Computed values

At the HSE06 level, a B antisite on the N site paired with a B antisite on the N site in h-boron nitride (P63/mmc) (at the measured lattice, charge +1, spin 1/2, about Cs symmetry, nucleus: B with 2 N at 1.44 to 1.45 Å and 1 B at 1.79 Å, 1.79 Å from the atom with the most spin, mean of 2 alike) shows a quadrupole coupling eQVzz/h of ¹¹B of 3.55 MHz, a field-gradient asymmetry η of 0.42, a net spin on the atom (in its Voronoi cell) of 0.006 electrons, a net s spin on the atom (in its PAW sphere) of -0.002 electrons and a net p spin on the atom (in its PAW sphere) of -0.003 electrons.